With PBE, we obtain for tetragonal La2Y2ScAl3O12 in P-4 (remark: doubtful: it includes the strain energy of another functional's geometry) an energy relative to the composition-weighted average of LaYAl2O6 and LaYSc2O6 in their I-42m forms of 6.855 meV atom⁻¹. Calculations on tetragonal LaYScAlO6 in I-4 with PBEsol yield an energy relative to the composition-weighted average of LaYAl2O6 and LaYSc2O6 in their I-42m forms of -1.853 meV atom⁻¹.